monoclinic ordered Rb₀.₅Li₀.₅MnCl₃ (C2/c); r²SCAN+U+rVV10; per-atom electron population of the occupied Rb(4p) states: 6.0; centre of gravity of the occupied Rb 4p states with respect to the top of the valence band: -8.57 eV; per-atom electron population of the occupied Mn(3d) states: 5.2; centre of gravity of the occupied Mn 3d states with respect to the top of the valence band: -2.42 eV; per-atom electron population of the occupied Cl(3p) states: 5.7; centre of gravity of the occupied Cl 3p states with respect to the top of the valence band: -1.73 eV
tetragonal ordered Hf₀.₂Zr₀.₈Co (P4/mmm); r2SCAN; per-atom electron population of the occupied Hf(5d) states: 3.2; occupied Hf 5d band centre relative to EF: -2.57 eV; per-atom electron population of the occupied Zr(4d) states: 3.2; occupied Zr 4d band centre relative to EF: -2.42 eV; per-atom electron population of the occupied Co(3d) states: 7.7; occupied Co 3d band centre relative to EF: -2.46 eV
triclinic AgOsOCl₄ (P1̄); r²SCAN+rVV10; per-atom electron population of the occupied Ag(4d) states: 9.8; occupied Ag 4d band centre relative to EF: -2.57 eV; per-atom electron population of the occupied Os(5d) states: 5.8; occupied Os 5d band centre relative to EF: -3.88 eV; per-atom electron population of the occupied O(2p) states: 4.7; occupied O 2p band centre relative to EF: -5.83 eV
triclinic MnGa₂Te₃S (P1); r²SCAN+rVV10; per-atom electron population of the occupied Mn(3d) states: 5.3; centre of gravity of the occupied Mn 3d states with respect to the top of the valence band: -3.03 eV; per-atom electron population of the occupied Ga(4s) states: 1.1; centre of gravity of the occupied Ga 4s states with respect to the top of the valence band: -7.10 eV; per-atom electron population of the occupied Ga(4p) states: 1.9; per-atom electron population of the occupied Te(5s) states: 1.7
hexagonal AcNiZn (P6̄m2); r2SCAN; per-atom electron population of the occupied Ac(6d) states: 2.6; occupied Ac 6d band centre relative to EF: -2.35 eV; per-atom electron population of the occupied Ac(5f) states: 0.5; occupied Ac 5f band centre relative to EF: -2.00 eV; per-atom electron population of the occupied Ni(3d) states: 8.9; occupied Ni 3d band centre relative to EF: -1.56 eV
orthorhombic Ba₂AgNpSe₅ (Cmc2₁); r²SCAN+rVV10; per-atom electron population of the occupied Ag(4d) states: 9.7; centre of gravity of the occupied Ag 4d states with respect to the top of the valence band: -3.75 eV; per-atom electron population of the occupied Ba(5p) states: 6.0; centre of gravity of the occupied Ba 5p states with respect to the top of the valence band: -12.52 eV; per-atom electron population of the occupied Np(6d) states: 2.5; per-atom electron population of the occupied Np(5f) states: 4.0
tetragonal SrNiRuB₂ (I4̄m2); r2SCAN; per-atom electron population of the occupied Ni(3d) states: 8.8; occupied Ni 3d band centre relative to EF: -2.53 eV; per-atom electron population of the occupied Ru(4d) states: 7.3; occupied Ru 4d band centre relative to EF: -3.36 eV; per-atom electron population of the occupied B(2p) states: 2.6; occupied B 2p band centre relative to EF: -3.38 eV
CuNbTe2 (P21/m); r2SCAN; per-atom electron population of the occupied Cu(3d) states: 9.8; occupied Cu 3d band centre relative to EF: -3.09 eV; per-atom electron population of the occupied Nb(4d) states: 4.4; occupied Nb 4d band centre relative to EF: -2.27 eV; per-atom electron population of the occupied Te(5s) states: 1.8; occupied Te 5s band centre relative to EF: -11.90 eV
hexagonal ScPdGe (P6̄m2); r2SCAN; per-atom electron population of the occupied Sc(3d) states: 1.8; occupied Sc 3d band centre relative to EF: -2.37 eV; per-atom electron population of the occupied Pd(4d) states: 9.3; occupied Pd 4d band centre relative to EF: -3.70 eV; per-atom electron population of the occupied Ge(4s) states: 1.4; occupied Ge 4s band centre relative to EF: -9.08 eV
triclinic Au₃Ge₂ (P1̄); r2SCAN; per-atom electron population of the occupied Au(5d) states: 9.6; occupied Au 5d band centre relative to EF: -4.81 eV; per-atom electron population of the occupied Ge(4s) states: 1.7; occupied Ge 4s band centre relative to EF: -8.44 eV; per-atom electron population of the occupied Ge(4p) states: 2.8; occupied Ge 4p band centre relative to EF: -4.04 eV
AgGa6Al2 (P-6m2); r2SCAN; per-atom electron population of the occupied Ag(4d) states: 9.8; occupied Ag 4d band centre relative to EF: -5.25 eV; per-atom electron population of the occupied Ga(4s) states: 1.2; occupied Ga 4s band centre relative to EF: -5.38 eV; per-atom electron population of the occupied Ga(4p) states: 1.9; occupied Ga 4p band centre relative to EF: -4.40 eV
Rb2S2O3·H2O (C2/m); r2SCAN; per-atom electron population of the occupied Rb(4p) states: 6.0; centre of gravity of the occupied Rb 4p states with respect to the top of the valence band: -9.65 eV; per-atom electron population of the occupied H(1s) states: 0.4; centre of gravity of the occupied H 1s states with respect to the top of the valence band: -7.81 eV; per-atom electron population of the occupied S(3p) states: 3.0; centre of gravity of the occupied S 3p states with respect to the top of the valence band: -2.38 eV